Calculations on rock salt Zn0.67Mg0.33O with In on 4.17% of the cation sites and compensating vacancies on 2.08% of the cation sites (stress-free, one quasi-random Zn29Mg16In2O48 cell) with r²SCAN+rVV10 yield an effective CN of Zn of 5.9, a mean bond length around Zn of 2.124 Å, an effective CN of Mg of 6.0, a mean bond length around Mg of 2.107 Å, an effective CN of In of 6.0 and a mean bond length around In of 2.158 Å.
Calculations on intergranular diffusion of Al along the Σ9 (221)[1-10] symmetric tilt boundary in fcc Ir with DFT (PBEsol) (remark: the same calculation in r2SCAN missed its lab check) yield an energy of substitutional Al above the most favourable Al configuration there of 0.00 eV, an excess energy of the Al_Ir–V_Ir defect complex over the most favorable Al state there of 1.31 eV and an energy of the Al interstitial/interstitialcy relative to the lowest-energy Al configuration there of 1.26 eV.
Calculations on In2O3 (Ia-3) with Ta on 1.56% of the In sites (4.8×10²⁰ cm⁻³) (periodic array of neutral dopants, site beside 6 O, at the undoped r2SCAN lattice, site symmetry 2, no spin-orbit coupling) with LAK on r²SCAN geometries (remark: not checked against measurements; another form is close in energy, and other methods may prefer it) yield an EF relative to the CB edge (undoped host, rigid bands, equal number of added electrons) of 1.172 eV and a DOS(EF) of the pristine host under equivalent rigid-band electron doping of 1.6e+21 per eV per cm³.
With harmonic transition-state theory on RPBE//rev-vdW-DF2, we obtain for the reaction CuI* + H* → Cu* + HI* on Al-terminated θ-CuAl2(001) precovered with 19.2 H per nm² (slab cell with a surface area of 1.46 nm²) (remark: the layer rearranges into a higher form than its reference, and a lower one may exist; the path's real top is probably higher; only an estimate, as no saddle converged) a lg(kf/s⁻¹) at 200 °C, site-normalised, unit coverages of -5.6, a lg(kf/s⁻¹) at 300 °C, site-normalised, unit coverages of -2.5 and a lg(kf/s⁻¹) at 400 °C, site-normalised, unit coverages of -0.3.
Calculations on a gain peak (mostly the antisymmetric deformation of CH3 bonded to Si) in the infrared difference spectrum (after less before, reacting groups only, field normal to the surface, 20 cm-1 line width) of the step SiH3CH3(g) → SiH2CH3* + H* (at two bonded surface atoms (bare Ge and bare Ge)) on Ge(110) slab with H atoms on the remaining surface sites (1.4 nm² per periodic cell) with r²SCAN+rVV10 (remark: not checked against measurements; the product may have lower forms) yield a gain in integrated IR intensity per cell, taken as that of one line of matching height of 1.1 km/mol.
With DFT (r2SCAN), we obtain for a V_O carrying 2 extra F atoms near the amorphous Al2O3/orthorhombic Hf0.5Zr0.5O2(100) interface (at a depth of 0.7 Å in amorphous Al2O3 from interface 1) (remark: one site in one model; a lower structure may be missing; not checked against measurements) a binding energy (positive if bound) relative to 2 separate atoms of interstitial F 4.5 Å into the amorphous Al2O3 (Fermi level at the VBM of orthorhombic Hf0.5Zr0.5O2) of 4.18 eV and a binding energy (positive if bound) relative to 2 separate atoms of interstitial F 4.5 Å into the amorphous Al2O3 (Fermi level at mid-gap of orthorhombic Hf0.5Zr0.5O2) of 3.59 eV.
With ωB97M-V/SMD//B3LYP-D4 with 12 explicit outer waters plus a DLPNO-CCSD(T) correction found without them, we obtain for the aqueous-phase conversion of [Sn(C2H4NO2)(H2O)2]⁺ to [Sn(C2H4NO2)(OH)(H2O)] with release of H⁺ (ligand, in any protonation state: glycinate) (remark: the same calculation in ωB97M-V/SMD missed its lab check; the method's mean absolute error on like measurements is 1.9 log units) a −log₁₀ Ka (T = 25 °C) of 3.1.
With HSE06 ΔSCF on r²SCAN+rVV10 geometries, we obtain for a C atom (bonded to 2 O, and to N of the surface) of intact adsorbed CO2 on clean GaN(10-10) surface (surface coverage 1.01 nm⁻²) (remark: not checked against measurements; less sure, as electrons probably drifted into a level that the hole pulls down) a C 1s CLS relative to C coordinated to 2 O in an isolated CO2 molecule of -3.93 eV.
Calculations on the etch step CH2F2(g) → CH2 (on 1 N) + 2 F (each on 1 Al), with the surface's Al-N formed, and Al-N parted (CH2F2 breaking its C-F bond) on pristine AlN(10-10) (A_cell = 0.93 nm²) with transition-state theory on RPBE//r²SCAN+rVV10 (remark: not checked against measurements; crowded by its periodic images) yield a log₁₀[r(1 Torr, 250 °C)/s⁻¹] for reaction from the gas phase (r per free site) of -3.3, a log₁₀[r(1 Torr, 600 °C)/s⁻¹] for reaction from the gas phase (r per free site) of -1.1 and a log base 10 of the per-second reaction rate constant of the adsorbed species at 25 °C of 2.6.
Calculations on gaseous SbCl2(NCO) (name: dichloro(isocyanato)antimony) with G0W0@ωB97X-D3(BJ)//ωB97X-D3(BJ) (remark: not checked against measurements) yield a negative of the energy of occupied level 14 relative to vacuum, counted from the highest, degenerate levels grouped of 25.8 eV, a negative of the energy of occupied level 15 relative to vacuum, counted from the highest, degenerate levels grouped of 29.1 eV and a negative of the energy of occupied level 16 relative to vacuum, counted from the highest, degenerate levels grouped of 34.3 eV.
Calculations on the reaction AlH(MeCp)* → Al(MeCp)* + H* on Al-terminated D023-ZrAl3(110) with harmonic transition-state theory on RPBE//rev-vdW-DF2 yield a 200 °C forward rate constant, log10(k/s⁻¹) of 12.2, a 300 °C forward rate constant, log10(k/s⁻¹) of 12.4, a 400 °C forward rate constant, log10(k/s⁻¹) of 12.5 and a log10 of the reverse rate constant in s⁻¹ at 300 °C, per site at unit coverages of 11.3.
With LAK on r²SCAN geometries, we obtain for BAs (F-43m) with Be on 1.56% of the B sites (5.7×10²⁰ cm⁻³) (periodic array of neutral dopants, at the undoped r2SCAN lattice, no spin-orbit coupling) (remark: the same calculation in HSE06 missed its lab check) a calculated doping-induced band gap change between the host-like band edges of -0.050 eV.
With HSE06+rVV10 on r²SCAN+rVV10 geometries, we obtain for Re adatom on free-standing single-layer hexagonal BN with a four-atom vacancy (one N plus its three nearest neighbours) whose 6 rim atoms are singly H-terminated (remark: the same calculation in r2SCAN+rVV10 missed its lab check; a lower state that displaces an atom of the sheet isn't counted) a binding energy at the most stable site, relative to the free atom (positive = bound) of 0.28 eV and a most favorable site energy, adatom on the perfect sheet as reference of -0.07 eV.
With hybrid DFT (HSE06), we obtain for N on O's site next to N on O's site in cubic Y2O3 (Ia-3) (charge +3, spin 1/2, about C1 symmetry, nucleus: Y with 5 O at 2.15 to 2.31 Å and 1 N at 2.62 Å, 3.35 Å from the atom with the most spin) a Voronoi spin population of the atom of 0.013 electrons, a spin-up minus spin-down s occupation in the atom's PAW sphere of 0.002 electrons, a p-orbital spin population in the atom's PAW sphere of 0.009 electrons, a d-projected spin magnetization within the atom's PAW sphere of 0.009 electrons and a f-electron spin density integrated over the atomic PAW sphere of 0.002 electrons.
Calculations on gaseous WCl5(thf)⁻ (triplet, anion of: pentachloro(tetrahydrofuran)tungsten) with ωB97M-V//ωB97X-D3(BJ) (remark: the singlet is spin-contaminated, so the true gap is probably about twice this) yield an electronic energy of the singlet state with respect to the triplet state of 0.33 eV.
Calculations on a Mg–Mg defect pair (Mg_Si–Mg_Si) in 4H-CSi (hexagonal and quasi-cubic Si sites, net spin 3 μB at charge -1 and 2 μB at charge -2, metastable configuration at charge -2) with DFT (r2SCAN) (remark: the spin is unsure; the pair isn't bound at some charges; such energies were too low in their lab check) yield a vertical photoluminescence energy for electron capture at charge -1 of 1.56 eV, a vertical optical ionization energy, electron to the conduction band, initial charge state -2 of 1.98 eV, a vertical emission energy for radiative hole capture at charge state -2 of 0.63 eV and a vertical photoionization energy for hole emission from charge state -1 of 1.04 eV.
Calculations on a Sr–F defect pair (Sr_Zr–F_i) in monoclinic O2Zr (charge -3, atom: O with 3 Zr at 1.99 to 2.82 Å, 1 O at 2.41 Å, 1 Sr at 2.43 Å and 1 F at 2.44 Å, 2.4 Å from the defect) with r²SCAN ΔSCF (remark: such values missed their lab check) yield an O 1s XPS chemical shift vs. the equivalent site in the defect-free crystal of -1.26 eV, an O 1s core-level shift with respect to the site-averaged pristine bulk value of -1.49 eV, an initial-state O 1s binding-energy shift with respect to the corresponding site in the pristine crystal of -1.22 eV and a screening contribution to the O 1s binding-energy shift with respect to the corresponding site in the pristine crystal of -0.04 eV.
With r²SCAN-D4 on a saddle from the learned potential OrbMol-v2, we obtain for the gas-phase ligand-exchange reaction MoH(O)2Cl + AlH3 → MoH2(O)2 + AlH2Cl (remark: not checked against measurements; DFT didn't confirm this saddle) a TS electronic energy relative to the isolated reactants (singlet surface, step 2 of 2) of -123.0 kJ mol⁻¹.
Calculations on the reaction N-H* + TiI4 → N-TiI3* + HI (first ligand exchange) on TiN(111) capped by a complete NH layer occupying the next N layer's sites (in-plane supercell area 0.93 nm²) with r²SCAN+rVV10 yield a zero-point energy correction to the reaction energy from the separated reactants to the separated products of -0.14 eV.
With harmonic transition-state theory on rev-vdW-DF2, we obtain for the reaction Rh(CH2CHCHCH2)(Cp)* → Rh(CH2CHCCH2)(Cp)* + H* on Rh(111) precovered with 10.2 O per nm² (1.57 nm² cell) (remark: this method missed its lab check on clean surfaces' barriers; an adsorbate's ring lies on the surface, and has nearly left its metal; may be too fast, as any rise to the separated fragments isn't counted) a 200 °C forward rate constant, log10(k/s⁻¹) of 3.1, a 300 °C forward rate constant, log10(k/s⁻¹) of 5.1 and a 400 °C forward rate constant, log10(k/s⁻¹) of 6.6.
With optB86b-vdW, we obtain for an AbC–AbbA-stacked parallel van der Waals heterobilayer of GaSe-type AlSe on SnS2 (bottom-up stacking notation, uppercase anions, strained into a commensurate 1×1 cell) (remark: not checked against measurements) a dipole potential step (upper vacuum relative to lower vacuum) of 154.8 mV, an interlayer shear mode of rigid layers of 18.2 cm^-1 and a rigid-layer breathing mode frequency of 31.0 cm^-1.
Calculations on the etch step (*O)3Si(OH) + H2O(g) → (*O)2Si(OH)2 + *OH (H2O breaking the Si-O back bond, with a neighbouring group of the surface as the proton's relay) on amorphous SiO2 with 1.4 free OH per nm² (at the Si that starts bonded to O at 1.62, O at 1.63, O at 1.65 and O at 1.66 Å, whose 1.63 Å bond breaks, 1.45 nm² cell) with r²SCAN+rVV10 (remark: one patch of a glass that a learned potential made; one site of one small amorphous model; other bonds change too; the surface is metastable, as it has a lower form; charges from the smooth valence density) yield a sum of the Bader charges of the atoms from the gas phase (products adsorbed) of -0.15 e.
Calculations on a Sn–vacancy defect pair (Sn_In–V_In) in bixbyite In2O3 (Ia-3) (6-fold O-coordinated In site (mean distance 2.18 Å) and 6-fold O-coordinated In site (mean distance 2.19 Å), total magnetic moment 1 μB for q = +1 and 0 μB for q = 0) with HISS (remark: one charge is never the lowest (negative U); such values missed their lab check) yield a lattice relaxation energy in charge state +1, starting from the relaxed structure of charge state 0 of 1.60 eV, a dimensionless Huang–Rhys coupling constant S for the defect relaxing in charge state +1 from its charge 0 geometry of 45, an effective vibrational energy ħΩ of the charge +1 state along the +1/0 configuration coordinate of 33 meV, a lattice relaxation energy in charge state 0, starting from the relaxed structure of charge state +1 of 1.61 eV, a dimensionless Huang–Rhys coupling constant S for the defect relaxing in charge state 0 from its charge +1 geometry of 47 and an effective vibrational energy ħΩ of the charge 0 state along the +1/0 configuration coordinate of 32 meV.
Calculations on silicon-doped rutile GeO2 (P42/mnm), 4.17% Ge-site substitution, 1.5×10²¹ cm⁻³ (periodic array of neutral dopants, at the undoped r2SCAN lattice, site symmetry mmm) with DFT (r2SCAN) (remark: not checked against measurements) yield an average distance from Si to its nearest neighbors of 1.810 Å, a minimum nearest-neighbour distance of Si of 1.794 Å, a maximum Si–ligand bond length of 1.843 Å, a distance of Si from the ideal lattice position of 0.00 Å and a mean bond distance between the atom to be replaced and its first neighbours in the perfect host crystal of 1.888 Å.